DFT results

Calculations on V_N⁰ in Si₉O₂N₆ (space group P2₁, No. 4) with r²SCAN yield a change in net spin moment caused by a single vacancy of 1 μ_B.
With r²SCAN, we obtain for V_O⁰ in Ta₃GaAg₃KO₁₂ (space group P2₁/m, No. 11) a change in net spin moment caused by a single vacancy of -2.03 μ_B.
Calculations on V_I⁰ in BiSr₂I (space group R3̄m, No. 166) with r2SCAN+rVV10 yield a change in net spin moment caused by a single vacancy of 1 μ_B.
Calculations on V_Bi⁰ in Bi₅As₁₁O₂₃ (space group P1, No. 1) with r2SCAN+rVV10 yield a change in net spin moment caused by a single vacancy of 1 μ_B.
With r²SCAN, we obtain for a neutral O vacancy in Mg3Ni4ScTi8O24 (space group R3) a change in net spin moment caused by a single vacancy of 0.00 μ_B.
With r²SCAN, we obtain for V_S⁰ in SnSr₃SeS₃ (space group R3m, No. 160) a change in net spin moment caused by a single vacancy of 0.00 μ_B.
With r²SCAN, we obtain for V_O⁰ in normal spinel magnesium orthostannate (space group Fd3̄m, No. 227) a change in net spin moment caused by a single vacancy of 0.00 μ_B.
With r²SCAN, we obtain for a neutral N vacancy in Hf4C2N (space group C2/m) a change in net spin moment caused by a single vacancy of 0.00 μ_B.